Formula & Space group & Case & Theory & Result & experimental value \\
\hline
wurtzite BAs & P63mc & -2% biaxial strain in the (0001) plane & GGA-PBE & energy relative to the unstrained cell 13.52 meV/atom; mean in-plane stress, positive in tension -8.036 GPa & - \\
anti-La2O3-type Mg$_{3}$Sb$_{2}$ & - & - & GGA-PBEsol & lattice constant a 4.557 Å; lattice constant c 7.177 Å; density 4.071 g/cm³; mean distance to the nearest neighbour 2.877 Å & a = 4.582, c = 7.243 Å (α, La2O3 type), density = 3.99 g/cm³ \\